{"formula": "ordered CoGa0.5Al0.5", "sg": "P4/mmm", "xc": "DFT (r2SCAN)", "electrons per atom (filled shells, Al 3p)": 2.3, "band centre from the Fermi level (filled shells, Al 3p) [eV]": -4.69}
{"formula": "strontium calcium rhodium oxide SrCa2Rh3O8", "sg": "R3m", "xc": "DFT (r2SCAN)", "electrons per atom (filled shells, Rh 4d)": 7.2, "band centre from the Fermi level (filled shells, Rh 4d) [eV]": -2.77, "electrons per atom (filled shells, O 2p)": 5.0, "band centre from the Fermi level (filled shells, O 2p) [eV]": -4.00}
{"formula": "Zn-In compound ZnIn", "sg": "P2_1/m", "xc": "DFT (r2SCAN)", "electrons per atom (filled shells, Zn 3d)": 10, "band centre from the Fermi level (filled shells, Zn 3d) [eV]": -7.77, "electrons per atom (filled shells, In 5s)": 1.5, "band centre from the Fermi level (filled shells, In 5s) [eV]": -5.09, "electrons per atom (filled shells, In 5p)": 2.4, "band centre from the Fermi level (filled shells, In 5p) [eV]": -3.37}
{"formula": "C15 ZrZn2", "sg": "Fd-3m", "xc": "DFT (r2SCAN)", "electrons per atom (filled shells, Zr 4d)": 3.6, "band centre from the Fermi level (filled shells, Zr 4d) [eV]": -1.63, "electrons per atom (filled shells, Zn 3d)": 9.9, "band centre from the Fermi level (filled shells, Zn 3d) [eV]": -7.41}